CoNi₃GeSi₃ (space group R3) ((0001) plane strained biaxially by -3%) was studied in DFT-r2SCAN, where its ε⊥ (normal to the (0001) plane) equals 3.119 %.

Sn₄Si₃ (space group R3m) ((0001) plane strained biaxially by +1%) was studied in DFT-r2SCAN, where its ε⊥ (normal to the (0001) plane) equals -0.464 %.

Within r2SCAN+rVV10, V₄ZrS₁₀ (space group P3̄m1) ((0001) plane strained biaxially by -2%) is found to have an ε⊥ (normal to the (0001) plane) of 1.303 %.

Within DFT-r2SCAN, IrAg₂CuAl₄ (space group P3m1) ((0001) plane strained biaxially by +1%) is found to have an ε⊥ (normal to the (0001) plane) of -0.813 %.